Computed values

When the band of the O-H stretch of weakly hydrogen-bonded OH bonded to Si (one mode per cell) at the reacting site before the step O-H* + O-Ru(EtCp)* → (O)2Ru* + EtCpH (earlier: Ru(EtCp)(dmpd) binds at O-H and loses dmpd as Hdmpd; dmpd = 2,4-dimethylpentadienyl) on amorphous SiO₂ with 4.1 OH/nm² (1.5 nm² cell) is calculated with r2SCAN+rVV10 (remark: such values missed their lab check in r2SCAN+rVV10; one small patch, and a learned potential made the glass), the harmonic wavenumber is 3745 cm-1 and the harmonic wavenumber with D in place of H is 2725 cm-1.